Formula, Space group, Case, Theory, Remark, ΔE_sub [eV]
AgCuAl6, "Fm-3m, No. 225", "point defect Co_Cu, 1 out of 4", N12, doubtful: it includes the strain energy of another functional's geometry, -0.63
Ti3TaGa2N2, "P3m1, No. 156", "point defect W_Ti (site 2 of 3), 1 out of 12", MACE-MPA-0 (machine-learned potential), -, 2.21